At the PET-MAD-S 1.6 (machine-learned potential) level, PbSnSSe (R-3m) (-1% biaxial strain in the (0001) plane) shows a cell volume per atom of 26.9 Å3/atom.
According to r2SCAN, Sr2AgO2Br (R-3m) has a lattice parameter along the a axis of 4.012 angstrom, a c-axis length of 29.92 angstrom, a D_calc of 4.717 g/cm³ and a mean distance to the closest neighbouring atom of 2.363 angstrom.